Formula & Symmetry & Method & Result \\
\hline
trigonal B$_{34}$O$_9$S$_{28}$ & P3, #143 & r2SCAN+rVV10 & volume 13 Å^3/atom \\
orthorhombic Ti$_6$AlC$_4$ & Cmcm, #63 & r2SCAN & total magnetic moment per atom 0.0 Bohr magnetons per atom \\
tetragonal PbHf$_2$O$_2$(001) surface & I4/mmm, #139 & r2SCAN & WF 5.1 eV \\
orthorhombic Cs$_2$TiS$_3$(111) surface & Cmcm, #63 & r2SCAN+rVV10 & γ$_{surf}$ 0.3 J/m^2 \\